DFT-PBEsol gives triclinic NaAgHgSiSeTe₃ (P1) a formation energy per atom of -0.25 eV per atom.
r2SCAN+D3(BJ) predicts that tetragonal Ga₄GeSb₂Te (I4̄2m) has a formation energy per atom of -0.22 eV per atom.
DFT-PBEsol gives tetragonal indium phosphate (I4₁/amd) a formation energy per atom of -2.04 eV per atom.
DFT-HSE06 predicts that BaAlIn3 (I4mm) has a formation energy per atom of -0.40 eV per atom.